formula & symmetry & system & functional & remark & result \\
\hline
low-density amorphous InGaZnO$_{4}$ (5.24 g/cm³) & - & H on metal at an O vacancy holding one H (charge -1; with two electrons trapped on metals) & HSE06 on r2SCAN geometries & such values missed their lab check, which had only other elements; a learned potential made the glass; some sites may ionize in a larger cell; some sites include a lasting rearrangement of the glass; most sites are probably less stable than at charge +1 & mean magnitude of the ²H quadrupolar coupling constant C_Q over 30 sites 0.068 MHz; min abs(C_Q) for ²H over 30 sites 0.041 MHz; highest absolute value of C_Q(²H) across 30 sites 0.098 MHz; variability (1 SD) in the magnitude of the ²H QCC (C_Q) across 30 sites 0.015 MHz; size of the quadrupole coupling C_Q of ²H, mean over the 10 sites where it's bonded to 1 Ga and 1 Zn 0.072 MHz \\
zinc-blende gallium arsenide & F$\bar{4}$3m, No. 216 & F$_{\mathrm{As}}$, q = +2, C2v & HSE06 at r2SCAN's lattice & - & F–Ga separation averaged over 2 neighbours of the defect's fluorine atom (64-site supercell, single-k-point sampling) 2.064 Å \\
amorphous gallium-zinc oxide (2:1 Ga:Zn) & - & O atom (bonded to 1 Ga and 2 Zn; 2.81 Å from the defect) at interstitial H (charge -1; as H on metal; nearest metals Ga at 1.6 Å, Zn at 1.8 Å, Zn at 3.0 Å, Ga at 3.4 Å and Ga at 3.4 Å) & HSE06 on r2SCAN geometries & such values missed their lab check; a learned potential made the glass; usually not the lowest form at this charge & C_Q (e²qQ/h) of ¹⁷O 5.66 MHz \\
cubic zinc telluride & - & Ge$_{\mathrm{Zn}}$, total magnetic moment 1 μB for q = +1 and 0 μB for q = 0 & DFT (r2SCAN) & such values missed their lab check & Franck–Condon relaxation energy in charge state +1 after a vertical transition from charge state 0 0.21 eV; Huang-Rhys parameter for charge state +1, from the relaxed geometry of charge state 0 14; effective phonon energy at charge +1, +1/0 configuration coordinate 14 meV; Franck–Condon relaxation energy in charge state 0 after a vertical transition from charge state +1 0.24 eV; Huang-Rhys parameter for charge state 0, from the relaxed geometry of charge state +1 16; effective phonon energy at charge 0, +1/0 configuration coordinate 14 meV \\
α-Al2O3 & R-3c & C on O's site next to a vacancy of O, net spin 0 μB at charge +2 and 1 μB at charge +1, in a metastable form at charge +1 & HISS & it has rearranged away from the named sites; a lower electronic state was found; the carrier changes its orbital on the way; other motions may carry the capture; such barriers missed their lab check, and real ones can be far lower & Marcus barrier for hole capture in charge state +1 0.09 eV \\
amorphous indium-zinc oxide (1:2 In:Zn) & - & O atom (bonded to 2 In and 2 Zn; 2.86 Å from the defect) at an O vacancy holding two H (charge +2; as one H on metal and a hydroxyl; the missing O was bonded to 2 In and 2 Zn; nearest metals Zn at 1.9 Å, In at 2.4 Å, Zn at 2.7 Å, In at 2.7 Å and Zn at 3.1 Å) & DFT (r2SCAN) & such values missed their lab check; a learned potential made the glass & C_Q (e²qQ/h) of ¹⁷O 3.35 MHz; electric-field-gradient (EFG) asymmetry η 0.27 \\
Sn6 cluster adsorbed on monolayer MoSe$_{2}$ & - & before reaction with the surface & rev-vdW-DF2 & the same calculation in r2SCAN+rVV10 missed its lab check & E$_{upright}$/heaped − E$_{flat}$ -1.25 eV \\
titanium carbide (TiC) & Fm$\bar{3}$m, No. 225 & P at a vacancy trap on the Ti sublattice, P with 4 C neighbours, host C displaced off lattice sites, vacancy formation included, P from PH$_{3}$ releasing H$_{2}$, removed Ti referenced to the pure element & DFT (r2SCAN) & not checked against measurements & solution energy without ZPE correction 5.15 eV; ZPE-corrected solution energy 5.00 eV \\
zinc-blende ZnS & F$\bar{4}$3m, No. 216 & S$_{\mathrm{Zn}}$, trigonal C_3v center, charge q = 0 & PBEsol at r2SCAN's lattice & the structure may be metastable in r2SCAN; the structure changed as it relaxed; may depend on the cell's size and k-points & ⟨d(S–S)⟩ over 3 S neighbors of the defect S 2.340 Å \\
reaction of Sn(CH$_{3}$)$_{3}$(NH$_{2}$) with NH$_{3}$ to form Sn(CH$_{3}$)$_{2}$(NH$_{2}$)$_{2}$ and CH$_{4}$ in the gas phase & - & - & ωB97X-D3(BJ) & - & interatomic distance R(Sn-N) of the newly created bond in the first product 2.03 Å; Mayer bond order between the newly bonded Sn and N atoms in the first product 0.95; charge on Sn in the first product from Hirshfeld population analysis 0.60 e; d(H–C) of the new bond in the second product 1.10 Å; MBO of the newly formed H–C bond in product 2 1.00 \\
cleavage of adsorbed N$_{2}$O to adsorbed NO plus adsorbed N on Mo(110) precovered to 1.1 PhMe per nm² & - & supercell area of 1.75 nm² & harmonic transition-state theory on r2SCAN+rVV10//rev-vdW-DF2 & the same calculation in rev-vdW-DF2 missed its lab check on clean surfaces' barriers; an adsorbed state may be short-lived; it may split as it lands & log10(k$_{f}$/s⁻¹) at 200 °C 13.0; log10(k$_{f}$/s⁻¹) at 300 °C 13.1; log10(k$_{f}$/s⁻¹) at 400 °C 13.1 \\
alpha-calcium fluoride & - & migration of the chlorine interstitial, path: the lowest for long-range travel, charge +1 & hybrid DFT (HSE06) & not checked against measurements & lowest eigenvalue of the saddle-point elastic dipole tensor relative to the orientation-averaged ground state (positive for lattice expansion) -4.9 eV; middle principal value of the elastic dipole difference between the transition state and the orientational average of the ground state, positive for expansion -0.5 eV; largest principal value of the saddle-point elastic dipole tensor relative to the orientationally averaged ground-state dipole tensor (positive for lattice expansion) 2.2 eV \\
amorphous In-Ga-Zn oxide (In:Ga:Zn = 2:3:1) & - & Ga atom (bonded to 4 O; 3.82 Å from the defect) at interstitial H (charge -1; as H on metal; nearest metals Zn at 1.6 Å, Zn at 1.8 Å, In at 2.6 Å, Ga at 3.1 Å and Ga at 3.4 Å) & DFT (r2SCAN) & such values missed their lab check; a learned potential made the glass; usually not the lowest form at this charge; includes a lasting rearrangement of the glass & C_Q(⁷¹Ga) -7.9 MHz; electric-field-gradient (EFG) asymmetry η 0.50 \\
the reaction SiBrCl* → SiBr* + Cl* on Mo/Si-terminated tetragonal MoSi2(110) & - & - & harmonic transition-state theory on rev-vdW-DF2 & this method missed its lab check on barriers; the saddle is mainly another motion than the bond's breaking & log10(k$_{f}$/s⁻¹) at 200 °C 10.3; log10(k$_{f}$/s⁻¹) at 300 °C 10.7; log10(k$_{f}$/s⁻¹) at 400 °C 11.0; log10 of the reverse reaction rate per site in s⁻¹ at unit coverages and 300 °C 7.7 \\
aqueous [Ca(C3H2O4)(OH)(H2O)5]⁻ & - & capped trigonal prismatic, singlet, ligand bound by 1 carboxyl O; ligand, in any protonation state: malonate & ωB97M-V/SMD//B3LYP-D4 with no outer waters & - & Ca IAO atomic charge 1.77 e; IAO partial charge summed over the malonate ligand -1.72 e; IAO partial charge of the OH ligand -0.73 e; mean q$_{IAO}$ per H₂O ligand -0.06 e; most positive H atomic charge (IAO) 0.418 e \\
ZrSiO4 & I41/amd & La on Zr's site next to La on Zr's site, charge +2, spin 2, about C2 symmetry, nucleus: Si with 4 O at 1.60 to 1.65 Å, 1.65 Å from the atom with the most spin, mean of 2 alike & r2SCAN on HSE06 geometries & the defect's images may have set the spin's place; the isotropic part lacks core polarization & ²⁹Si a$_{iso}$ 6.45 MHz; ²⁹Si dipolar hyperfine coupling T (A∥ = a$_{iso}$ + 2T) -0.21 MHz \\